DFT results

Q: What does HSE06+D3 give for Zn2SCl2 (P-3m1, no. 164)?
A: The lowest optical phonon at the zone centre (negative if imaginary) is 72.12 cm⁻¹.

Q: What does HSE give for Mg3Ti4Al (P4/mmm, no. 123)?
A: The formation energy is 0.13 eV/atom.